Relaxed structures from a DFT study of these cases:
- bulk polar (Pca21) Hf0.5Zr0.5O2; ordered alloy, stress-free
- bulk rock-salt TiC; stress-free
- a shorted capacitor of polar (Pca21) Hf0.5Zr0.5O2 (001) between TiC(110) electrodes; 8 cation planes thick, ordered alloy, rock-salt TiC strained to fit the film, single domain

They can include metastable forms, forms that only their symmetry keeps from distorting, and reference structures, such as a clean host or a free molecule. Many lattices were held, and may come from another functional. Learned potentials proposed many of the starting structures, and made any amorphous part.

A periodic stack of film and electrode (36 C, 24 Hf, 96 O, 36 Ti and 24 Zr atoms), relaxed in r2SCAN+rVV10 with its third lattice vector free:
216
Lattice="5.2453 0 0 0.0046 15.1053 0 -2.4031 -4.8443 30.1029" pbc="T T T"
Hf 5.112 14.926 0.108
Zr 2.342 2.451 0.161
O 3.33 6.035 0.531
O 3.673 11.01 0.601
O 3.33 0.813 0.817
O 0.693 1.448 0.844
O 1.528 8.612 0.77
O 3.993 3.546 1.039
O 1.032 11.336 1.041
O 4.065 13.494 1.112
O 1.412 3.909 1.218
O 4.304 8.794 1.22
O 1.433 13.91 1.263
Zr 2.843 9.981 2.207
Zr 2.812 5.002 2.329
Hf 0.103 2.69 2.452
Hf 0.159 7.737 2.469
Hf 0.227 12.6 2.541
Zr 2.76 -0.085 2.558
O 4.568 6.008 3.116
O 1.909 6.665 3.06
O 4.523 0.966 3.245
O 1.879 1.633 3.2
O 4.483 10.999 3.248
O 1.96 11.641 3.293
O 1.212 9.053 3.61
O 3.821 3.65 3.651
O 1.186 3.997 3.718
O 3.85 8.625 3.684
O 3.872 13.659 3.723
O 1.204 14.025 3.768
Hf -0.171 4.982 4.937
Zr 2.466 7.652 4.92
Hf -0.168 -0.062 4.997
Zr 2.442 2.631 4.965
Hf -0.171 9.997 4.962
Zr 2.486 12.647 5.013
O 3.307 0.914 5.685
O 0.699 1.623 5.726
O 3.318 5.971 5.663
O 0.697 6.658 5.678
O 0.709 11.65 5.748
O 3.381 10.985 5.777
O 4.038 3.614 6.205
O 1.386 4.005 6.238
O 4.043 8.62 6.24
O 1.414 9.005 6.215
O 4.057 13.674 6.253
O 1.403 14.034 6.262
Zr 2.776 -0.059 7.499
Hf 0.161 2.64 7.493
Zr 2.783 4.984 7.491
Hf 0.178 7.664 7.488
Zr 2.802 9.992 7.521
Hf 0.165 12.679 7.511
O 4.551 0.942 8.216
O 1.918 1.657 8.198
O 4.55 5.998 8.241
O 1.923 11.686 8.226
O 1.904 6.669 8.254
O 4.536 11.009 8.314
O 3.846 3.624 8.739
O 1.206 -1.064 8.77
O 1.206 4.005 8.769
O 3.855 8.627 8.809
O 1.2 9.016 8.804
O 3.847 13.673 8.756
Hf -0.168 -0.088 9.999
Zr 2.457 2.62 10.015
Hf -0.159 4.98 10.027
Zr 2.483 12.655 10.026
Zr 2.437 7.681 10.069
Hf -0.183 9.971 10.083
O 3.308 0.896 10.696
O 0.673 1.616 10.713
O 3.338 5.985 10.754
O 3.346 10.974 10.836
O 0.716 11.651 10.755
O 0.752 6.595 10.927
O 4.026 3.622 11.241
O 4.048 -1.449 11.26
O 1.397 -1.085 11.277
O 1.384 3.97 11.288
O 4.025 8.602 11.384
O 1.389 9.007 11.391
Zr 2.776 -0.082 12.501
Hf 0.123 2.615 12.489
Zr 2.711 5.064 12.529
Hf 0.165 12.625 12.523
Hf 0.164 7.693 12.676
Zr 2.833 9.985 12.684
O -0.704 0.91 13.239
O 1.921 1.659 13.159
O -0.805 6.034 13.338
O 1.897 11.659 13.31
O -0.652 10.968 13.37
O 1.766 6.592 13.599
O 3.854 -1.524 13.739
O 3.785 3.664 13.706
O 1.233 -1.098 13.807
O 1.107 4.004 13.819
O 3.854 8.616 13.99
O 1.211 9.034 13.972
Zr 2.372 2.768 14.945
Hf -0.249 -0.276 14.972
Hf -0.301 5.034 15.139
Zr 2.41 12.604 15.144
Zr 2.417 7.751 15.292
Hf -0.123 9.995 15.316
O 1.044 1.257 15.711
O 3.668 1.226 15.754
O 3.411 11.013 15.821
O 3.549 6.285 15.946
O 3.686 -1.254 16.208
O 3.766 3.716 16.17
O 0.917 11.49 16.188
O 1.05 -1.203 16.378
O 1.106 3.732 16.357
O 0.722 6.259 16.569
O -1.235 8.732 16.564
O 1.373 8.938 16.614
Hf -0.284 2.268 17.047
Zr 2.417 0.2 17.104
Zr 2.775 10.066 17.829
Hf -0.757 7.22 17.868
Hf 0.711 -2.484 18.112
Zr 1.326 4.87 18.148
O 1.125 1.264 18.366
O 2.937 6.073 18.448
O -0.862 11.313 18.352
O 2.484 -1.315 18.51
O -0.394 3.734 18.53
C -1.436 1.321 18.622
C 3.627 8.685 19.438
C 1.748 11.214 19.514
C 0.272 6.164 19.623
Ti 3.498 -2.553 19.83
C -0.017 -1.353 19.811
O 2.009 3.719 19.827
Ti 0.027 10.045 19.802
C 3.529 1.077 19.88
Ti 0.048 2.264 19.892
Ti -1.415 4.873 19.916
Ti 1.991 7.361 19.866
Ti 1.69 -0.172 19.994
C 0.999 8.698 21.166
Ti 2.681 9.95 21.221
C -0.805 11.198 21.218
Ti 0.922 -2.635 21.338
C 2.663 -1.381 21.342
C -0.708 3.624 21.344
C 2.807 6.171 21.264
Ti -0.674 7.434 21.262
Ti -0.816 -0.154 21.422
C 0.959 1.148 21.375
Ti 2.738 2.399 21.432
Ti 1.061 4.923 21.378
C -1.629 8.685 22.723
Ti 0.094 9.938 22.748
C 1.86 11.195 22.745
Ti -1.669 -2.634 22.832
C 0.138 6.175 22.783
Ti 1.898 7.428 22.792
C 0.088 -1.387 22.858
Ti 1.84 -0.113 22.92
C -1.661 1.15 22.906
Ti 0.11 2.395 22.911
C 1.875 3.651 22.855
Ti -1.605 4.908 22.86
Ti 1.005 -2.627 24.319
Ti -0.767 7.426 24.295
C 0.995 8.673 24.311
Ti 2.735 9.933 24.254
C -0.729 11.191 24.281
C 2.747 -1.384 24.398
Ti -0.743 -0.109 24.41
Ti 2.719 2.375 24.416
C -0.781 3.664 24.415
Ti 0.973 4.919 24.377
C 2.719 6.175 24.354
C 0.983 1.141 24.463
Ti 0.118 10.001 25.675
C 1.907 -3.944 25.81
Ti -1.573 -2.626 25.806
Ti -1.67 4.855 25.799
Ti 1.829 7.427 25.752
C -1.618 8.684 25.845
C 0.157 -1.385 25.929
C -0.003 6.17 25.885
Ti 1.921 -0.124 25.979
C -1.622 1.144 26.004
Ti 0.092 2.369 25.961
C 1.819 3.705 25.977
C -0.655 -3.93 27.243
Ti 1.043 -2.829 27.274
Ti 2.987 10.054 27.255
C 2.873 -1.446 27.422
Ti -0.683 -0.206 27.434
Ti 2.703 2.506 27.417
Ti 0.741 4.979 27.401
Ti -0.912 7.432 27.35
C -0.853 3.696 27.489
C 0.993 1.176 27.613
C 2.219 6.669 27.867
C 1.239 7.603 27.883
O 1.932 -4.144 28.599
O -1.887 -1.473 28.745
O 0.58 -1.379 28.685
O 1.696 3.8 28.8
O -0.602 6.043 28.817
O -1.448 8.833 28.837
O -1.666 1.304 29.014
Hf 1.996 0.03 29.299
Zr 0.021 2.57 29.255
Hf -2.322 5.152 29.842
Zr 0.03 7.668 30.087
